DFT results

| Formula | Symmetry | Case | Theory | Remark | Result |
|---|---|---|---|---|---|
| α-Al2O3 | R-3c | S on O's site, neutral | r²SCAN + T-matrix | not checked against measurements | ν_res, lowest resonant scattering frequency of phonons, sharp or broad, from phase shifts 6.2 THz |
| SiH3 adsorbed on Si-terminated Mo3Si(110) precovered with 17.7 Mo per nm² | - | 1.35 nm² cell | rev-vdW-DF2 | an adsorbed state may be short-lived | minimum adsorbate–surface Si–Mo distance 3.00 angstrom; minimum adsorbate–surface H–Mo distance 1.93 angstrom; longest Si-H bond length in the adsorbate 1.62 angstrom |
| zinc blende BN | - | B_i center, total spin moment of 0 μB in the +1 charge state and 1 μB in the 0 charge state, with a metastable structure in the +1 charge state | r2SCAN meta-GGA | one vibration describes it poorly; such values missed their lab check | S (q = +1, from the q = 0 geometry) 7.3; 1D effective phonon energy ħΩ, charge +1, +1/0 CCD 95 meV; S (q = 0, from the q = +1 geometry) 23; 1D effective phonon energy ħΩ, charge 0, +1/0 CCD 103 meV |
| an O vacancy with added H near the interface of monoclinic HfO2(001) on amorphous SiO2 | - | 0.6 Å into the amorphous SiO2 from interface 1 | r2SCAN meta-GGA | one site in one model; not checked against measurements | binding energy (positive if bound) relative to interstitial H 3.2 Å into the amorphous SiO2 (Fermi level at mid-gap of monoclinic HfO2) -0.99 eV |
| Al(111) (clean) | - | band of the Al-Cl stretch of Cl bonded to Al and Mo (2 modes per cell) at the reacting site after the step MoCl5 → MoCl4* + Cl*, lateral cell size 1.1 nm² | r²SCAN+rVV10 | such values missed their lab check in r2SCAN+rVV10; the product may have lower forms | intensity-weighted band centre (harmonic) 324 cm⁻¹ |
| cristobalite-like GeSe2 | No. 122 | Ir_Ge center | r²SCAN+rVV10 | the spin is unsure | Ir local moment for q = -2 (PAW sphere) 0.30 Bohr magnetons |
| amorphous InGaO_x (In/Ga = 2/1) | - | In atom (bonded to 6 O; to 5 O without the defect; 2.62 Å from the defect) at an O vacancy holding two H (charge 0; as two H on metals; the missing O was bonded to 2 In and 2 Ga; nearest metals In at 1.9 Å, Ga at 2.1 Å, In at 2.1 Å, Ga at 2.9 Å and Ga at 3.4 Å) | HSE06 on r²SCAN geometries | such values missed their lab check, which had only other elements; a learned potential made the glass; includes a lasting rearrangement of the glass | ¹¹⁵In quadrupolar coupling constant C_Q 172 MHz |
| unfunctionalized (0001) face of hexagonal La2O3 | - | Si atom (in SiH3; bonded to 3 H, and to O of the surface) of reacted Si2H6 (split into SiH3 (on O) and SiH3 (on La)), adsorption density 0.83 nm⁻² | r²SCAN on r²SCAN+rVV10 geometries | other products may be lower; a little less sure, as it converged slowly | Bader charge on Si in the core-hole state, including the charge of the hole 2.13 e; extra electrons in the adsorbate's Bader volumes with the core hole relative to the ground state (overestimate of charge transfer) 0.31 |
| amorphous In-Ga-Zn oxide (In:Ga:Zn = 3:2:1) | - | O atom (bonded to 2 In and 2 Ga; 3.27 Å from the defect) at interstitial H (charge -1; as a hydroxyl; nearest metals Ga at 2.3 Å, Zn at 2.6 Å, In at 2.7 Å, Ga at 2.7 Å and Ga at 3.0 Å) | HSE06 on r²SCAN geometries | such values missed their lab check; a learned potential made the glass; it may ionize in a larger cell; metals trap two of the electrons, and in HSE06 such forms are almost never as stable as charge +1 | ¹⁷O quadrupolar coupling constant C_Q 2.95 MHz |
| reaction Ru(C6H6)(tmm)* → Ru(cyclo[CCHCHCHCHCH])(tmm)* + H* on Ru(0001) precovered with 7.5 CO per nm² | - | 1.59 nm² cell, tmm: trimethylenemethane | harmonic transition-state theory on RPBE//rev-vdW-DF2 | any barrier to entering the layer is left out; may be too fast, as any rise to the separated fragments isn't counted | log10 of the probability of reaction per impinging gas molecule at 300 °C, provided the layer does not block it -20.9 |
| bare anatase TiO2(101) | - | N atom (in C4H12HfN2; bonded to 2 C and Hf) of the adsorbed product of the step Hf(NMe2)3* → Hf(NMe2)2* + NMe2* (earlier: Hf(NMe2)4 dissociates at its bond to NMe2), coverage 0.86 per nm² | PBEsol ΔSCF on r²SCAN+rVV10 geometries | not checked against measurements; the product may have lower forms | N 1s core-electron binding energy shift (ΔCEBE) relative to N coordinated by 2 C and one Hf in the free TDMAH molecule 0.01 eV |
| the transition state of the gas-phase ligand exchange Pt(CH3)2(cod) + AlI3 → Pt(CH3)(cod)I + Al(CH3)I2 | - | singlet path; cod: 1,5-cyclooctadiene | ωB97X-D3(BJ) | - | magnitude of the imaginary wavenumber 54 cm⁻¹; q_Hirshfeld (first reactant fragment) 0.29 e |
| bare Ta(110) | - | ordered monolayer of the sulfonic acid C6H6O3S (R-SO3H → RSO3* + ½ H2, R = phenyl), 3.72 molecules per nm², 2 per cell | BEEF-vdW on rev-vdW-DF2 geometries | not checked against measurements | bare-substrate work function 5.02 eV |
| Si3N4 on the polar faces of Al0.25Ga0.75N | - | interstitial H (charge +1; 1.8 Å into the amorphous Si3N4 from the interface at the metal face (0001) of Al0.25Ga0.75N; nearest its centre are H at 0.0 Å, N at 1.0 Å and H at 1.6 Å) in a stack | PBEsol on HSE06 geometries | atoms' shifts narrowly missed their lab check; one small model of the interface; includes a wider rearrangement of the stack; a bond of the stack has broken | initial-state N 1s BE with the defect minus that without it, for one atom 1.0 Å from the defect center -0.49 eV; initial-state N 1s BE with the defect minus that without it, for one atom 1.9 Å from the defect center -0.49 eV; initial-state Si 2p BE with the defect minus that without it, for one atom 2.3 Å from the defect center -1.43 eV; initial-state Si 2p BE with the defect minus that without it, for one atom 2.4 Å from the defect center 0.02 eV; initial-state Ga 2p BE with the defect minus that without it, for one atom 2.6 Å from the defect center 0.25 eV; initial-state Si 2p BE with the defect minus that without it, for one atom 2.8 Å from the defect center 0.14 eV |
| cubic PtAl2 | No. 225 | migration of the I interstitial, I kicks out a host Pt in its rest configuration, highest-energy saddle point for 3D diffusion, 4×Pt and 4×Al around I, displaced host Al | r2SCAN meta-GGA | rough, from a coarse k-mesh | defect relaxation volume 22.4 Å^3 |
| reaction Al(iPr-amd)(C2H5)* → Al(iPr-amd)* + C2H5* on Al/Cu-terminated θ-CuAl2(101) | - | iPr-amd: N,N'-diisopropylacetamidinate | optB88-vdW//rev-vdW-DF2 | the same calculation in rev-vdW-DF2 missed its lab check | activation energy from the adsorbed reactant 0.86 eV |
| HfC | Fm-3m | - | r2SCAN meta-GGA | - | q_Bader(C), 6-fold Hf-coordinated site -2.01 e; q_Bader(Hf), 6-fold C-coordinated site 2.01 e |
| rutile SnO2 | P42/mnm | N on O's site next to N on O's site, charge +1, spin 1/2, about C1 symmetry, nucleus: N with 1 N at 1.42 Å and 3 Sn at 2.14 to 2.23 Å, part of the defect, 1.42 Å from the atom with the most spin | r²SCAN on HSE06 geometries | this charge is never the stable one; in a test radical the isotropic part was over 25% off the all-electron value | isotropic part of the nitrogen-14 hyperfine tensor 8.14 MHz; nitrogen-14 anisotropic hyperfine parameter (A∥ − a)/2 9.50 MHz |
| Si | - | Te_Si-In_Si, most stable geometry for each charge state | DD-r²SCAN | - | lowest diagonal component of the elastic dipole tensor in its principal axes, for charge state +1 and a Fermi level at the valence band edge (positive if it swells the crystal) 13.4 eV; intermediate principal value of the force dipole tensor (elastic dipole, positive for dilation of the crystal) in the +1 charge state, EF at the valence band top 15.5 eV; largest elastic dipole eigenvalue at charge +1, Fermi energy at the valence-band maximum (positive if the lattice expands) 15.5 eV |
| GaN | P63mc | recoiling N atom, wurtzite structure, bonded to 4 Ga, 192-atom cell at 0 K, kicked along [-1 0.57 0.43 0.55], 33° from pointing at a bonded neighbour, on a line that passes 1.1 Å from the Ga atom 1.6 Å ahead, one trajectory after a recoil of 17.2 eV | r²SCAN molecular dynamics | - | distance between the recoiling atom and its original site 293.11 fs into the recoil 3.72 angstrom; distance between the recoiling atom and its original site 440.48 fs into the recoil 4.07 angstrom |
| N vacancy with added F near the Al2O3/Al0.25Ga0.75N(0001) interface | - | depth 4.0 Å in the Al0.25Ga0.75N, Ga-polar (0001) face against Al2O3, interface 1 | r2SCAN meta-GGA | one site in one model; shallow levels aren't counted | stable defect charge at EF − EV = 0, with EV that of Al0.25Ga0.75N 2 e; favored charge state under n-type-limit conditions, EF = EC of Al0.25Ga0.75N 0.00 e |
| bare monoclinic ZrO2(001) | - | ordered monolayer of the alcohol C12H26O (R-OH → RO* + H*, R = dodecyl, H* on a surface anion), 2.48 molecules per nm², 2 per cell | r²SCAN+rVV10 on rev-vdW-DF2 geometries | this kind of calculation missed its lab check; such changes were mostly too negative; the surface may rebuild to a lower form; includes a rearrangement of the surface | work function change upon coating (vacuum level shift, no band bending) -0.80 eV |
| amorphous InZnO_x (In/Zn = 5/1) | - | O atom (bonded to 3 In; to 4 In without the defect; 1.62 Å from the defect) at interstitial H (charge +1; as a hydroxyl; nearest metals Zn at 2.4 Å, In at 2.6 Å, In at 2.7 Å, In at 2.8 Å and Zn at 2.8 Å) | HSE06 on r²SCAN geometries | such values missed their lab check; a learned potential made the glass | ¹⁷O quadrupolar coupling constant C_Q 4.12 MHz |
| amorphous GaZnO_x (Ga/Zn = 5/1) | - | O atom (bonded to 2 Ga and 1 Zn; 1.60 Å from the defect) at interstitial H (charge +1; as a hydroxyl; nearest metals Ga at 2.4 Å, Ga at 2.5 Å, Ga at 2.5 Å, Zn at 3.0 Å and Ga at 3.1 Å) | r2SCAN meta-GGA | not checked against measurements; a learned potential made the glass; without the cell's charged background, about 0.2 eV higher per unit of positive charge; with the core hole its sign may differ | O 1s BE shift (initial state only) vs. mean O BE of the defect-free film 0.58 eV; initial-state O 1s core-level binding energy shift relative to the same atom in the defect-free structure 0.58 eV |
| Al(CH3CH(CH2)CH3)3 adsorbed on Al-terminated RuAl(100) precovered with 1.9 tmm per nm² | - | 1.61 nm² cell, tmm: trimethylenemethane | rev-vdW-DF2 | this method missed its lab check on clean surfaces | E_ads (negative if bound) -0.93 eV |
| tetragonal Ta4N5 | No. 87 | bound C–vacancy pair, with the vacancy on the Ta site,, C-N coordination number 1, off-lattice host N, incl. vacancy formation, μ_C from diamond, μ_Ta from the pure element | PBEsol on rescaled r²SCAN geometries | not checked against measurements; a site further from the vacancy may bind it more | dissolution energy neglecting zero-point vibrations 6.04 eV |
| a-SiO2 (4.1 OH/nm²) | - | reaction (O)2Si(OEt)2* + H2O → (O)2Si(OH)(OEt)* + EtOH (co-reactant's ligand exchange; following O-H* + Si(OEt)4 → O-Si(OEt)3* + EtOH and then O-H* + O-Si(OEt)3* → (O)2Si(OEt)2* + EtOH; the grafted Si is bonded to two O of the surface), periodic cell with a 1.45 nm² cross section | transition-state theory on RPBE//r²SCAN+rVV10 | r2SCAN+rVV10 missed its lab check on barriers; one patch of a glass that a learned potential made | base-10 logarithm of the forward reaction rate (s⁻¹ per vacant site) for the gaseous reactant at 1 Torr and 100 °C -19.8; base-10 logarithm of the forward reaction rate (s⁻¹ per vacant site) for the gaseous reactant at 1 Torr and 200 °C -15.5; base-10 logarithm of the forward reaction rate (s⁻¹ per vacant site) for the gaseous reactant at 1 Torr and 300 °C -12.7; base-10 logarithm of the forward reaction rate (s⁻¹ per vacant site) for the gaseous reactant at 1 Torr and 400 °C -10.7 |
| ordered Hf0.5Zr0.5O2 | No. 7 | W_Hf-Sc_Hf, polar orthorhombic phase, Hf and Zr in alternate (001) planes, charge 0, spin 1/2, about C1 symmetry, nucleus: Zr with 7 O at 2.03 to 2.27 Å, 3.41 Å from the atom with the most spin | PBEsol on HSE06 geometries | hardly checked against measurements for such a metal; the isotropic part lacks core polarization | Zr-91 spin-dipolar hyperfine constant A_dip (A∥ = A_iso + 2A_dip) -0.86 MHz |
| InGaZnO4 (R3m) with I on 2.78% of the O sites (1.4×10²¹ cm⁻³) | - | crystal with Ga and Zn in separate layers, periodic array of neutral dopants, site beside 1 Ga and 3 Zn, at the undoped r2SCAN lattice, no spin-orbit coupling | TASK on r²SCAN geometries | not checked against measurements | mean I-p state energy in the valence band, E − E_VBM -0.13 eV; bottom of the I p level in the valence band (above the valence band edge) -0.20 eV; top of the iodine p level in the valence band, referenced to the valence band top -0.07 eV; filling of the I p level in the valence band 100 %; share on I of the I p level in the valence band 28 % |
| restructured bare β-Si3N4(0001) surface | - | one impact of a neutral 25 eV Cl atom, target at 0 K, bombarded at normal incidence, line of incidence 1.78 Å from N (0.8 Å below the surface) and 0.46 Å from Si (1.9 Å below), depth zero at the highest host atom, negative on the vacuum side | r²SCAN molecular dynamics | one trajectory, not a mean | change in potential energy ΔU at t = 0.8 fs -0.37 eV; change in potential energy ΔU at t = 6.1 fs -0.63 eV; change in potential energy ΔU at t = 11.4 fs -0.74 eV; change in potential energy ΔU at t = 16.8 fs 0.87 eV; change in potential energy ΔU at t = 22.8 fs 9.82 eV; change in potential energy ΔU at t = 25 fs 13.72 eV |
| cubic ZnS | - | migration of the Cr interstitial, path: the lowest for long-range travel, charge +1 | r2SCAN meta-GGA | not checked against measurements | diffusion barrier at -1.5% volume change under isotropic (hydrostatic) strain 0.577 eV; diffusion barrier at +1.5% volume change under isotropic (hydrostatic) strain 0.514 eV; activation energy for migration in the most favorable orientation, (001) biaxial strain of -2% 0.576 eV; activation energy for migration in the most favorable orientation, (001) biaxial strain of +2% 0.507 eV; minimum hopping barrier among orientations at ε = -1% under uniaxial stress σ ∥ [110] 0.540 eV; minimum hopping barrier among orientations at ε = +1% under uniaxial stress σ ∥ [110] 0.524 eV |
| non-crystalline In–Ga–Zn oxide with [In]:[Ga]:[Zn] = 2:1:3 | - | In atom (with a share of the trapped electrons; neighbours O at 2.17, 2.21 and 2.23 Å; nearest metal Zn at 2.85 Å; 1.56 Å from the defect) at an O vacancy holding one H (charge -1; as H on metal; the missing O was bonded to 1 In and 3 Zn; nearest metals In at 1.6 Å, Zn at 2.0 Å, Zn at 2.0 Å, Zn at 2.2 Å and Zn at 3.1 Å) | r2SCAN meta-GGA | a learned potential made the glass; it may ionize in a larger cell; metals trap two of the electrons, and in HSE06 such forms are almost never as stable as charge +1 | number of s electrons gained within the atom's sphere on introducing the defect 0.20 |